{"formula": "AlAgK2H6", "sg": "#139", "xc": "r²SCAN shifted to the HSE06 gap", "theoretical E_onset − Eg [eV]": 0.90, "lowest photon energy with direct absorption coefficient α_dir ≥ 10 μm⁻¹ [eV]": 2.32, "direct absorption coefficient at 589 nm [per μm]": 0.00, "limiting efficiency of a 0.5-micrometre-thick solar cell based on the direct absorption spectrum [%]": 9.3}